DFT results

Q: What does PET-MAD-S 1.6 (machine-learned potential) give for GaAl<sub>3</sub>BAs<sub>5</sub> (R3m, no. 160)?
A: The E<sub>form</sub> is -0.34 eV per atom.

Task: estimate the DFT (LDA) result for LiMnAs (P4/nmm) (remark: not the ground state; doubtful: it includes the strain energy of another functional's geometry).
Answer: E<sub>form</sub> -0.27 eV per atom

Task: estimate the MACE-MPA-0 (machine-learned potential) result for Ag4Cd2SiGeSe4Te4 (C2).
Answer: E<sub>form</sub> -0.27 eV per atom

Task: estimate the PET-OMat-S+D3(BJ) (machine-learned potential) result for Ga<sub>5</sub>N<sub>2</sub>P<sub>2</sub>As (C2, no. 5) (C2 ordered phase).
Answer: E<sub>form</sub> -0.28 eV per atom

Q: What does DFT-PBEsol give for InGe<sub>2</sub> (I4/mmm, no. 139)?
A: The E<sub>form</sub> is 0.19 eV per atom.

Task: estimate the PET-OMat-S (machine-learned potential) result for CaPb4Te2Se3 (Cm).
Answer: E<sub>form</sub> -0.76 eV per atom

Task: estimate the SG4 result for Hf3VC3N (R3m).
Answer: E<sub>form</sub> -1.11 eV per atom

Q: What does vdW-DF-cx give for Fe5Hg (Cmmm) (remark: doubtful: it includes the strain energy of another functional's geometry)?
A: The E<sub>form</sub> is 0.19 eV per atom.